Calculated properties

W growth on W(110) by thermal ALD, half-cycle A: WOCl4, half-cycle B: SiH4, doses: 10 Pa for 2 s then 100 Pa for 10 s, with 5 s purges / a mean-field microkinetic model on r2SCAN+rVV10//rev-vdW-DF2 (worse than guessing on published processes) (remark: this model missed its lab check; some by-products' volatility is assumed; no growth of W, with solid SiO2 favoured; that may be false, as this functional puts deposition too far uphill) / net W growth per cycle (100 °C): 0.0099 atoms/nm² / net W growth per cycle (200 °C): 0.00 atoms/nm² / net W growth per cycle (300 °C): 0.00 atoms/nm² / net W growth per cycle (400 °C): 0.00 atoms/nm²